Computed values

With r2SCAN, we obtain for lanthanum yttrium scandium selenide (LaYSc$_2$Se$_4$) [#10] a ħω_p of 5.07 eV, a v$_F$,rms of 6.21 ×10⁵ m/s, a product of resistivity and mean free path of 12.6 ×10⁻¹⁶ Ω m², a lowest plasma frequency ω$_p$ of 4.94 eV, a largest principal value of ω$_p$ of 5.22 eV and a product of resistivity and electron mean free path along the most favourable axis of 12.0 ×10⁻¹⁶ Ω m². With r2SCAN, we obtain for GeO$_6$Te$_2$ [#14] a linear pressure coefficient of E$_g$ of -76.4 meV/GPa, a calculated band-gap deformation potential dE_g/d ln V of 2.71 eV, a calculated volume deformation potential of the minimum direct band gap of 1.28 eV and a K of 35.5 GPa. With r2SCAN+rVV10, we obtain for CaCuSe$_2$TeY [#63] a heat of formation of -1.60 eV per atom. Calculations on Ga$_2$GeRaS$_6$ [#1] with r2SCAN yield a formation energy relative to the convex hull of 0.0 meV per atom, an E$_{coh}$ per atom of 3.99 eV per atom, a mass per unit volume of 4.33 g/cm^3 and a formation energy with SOC of -1.110 eV per atom.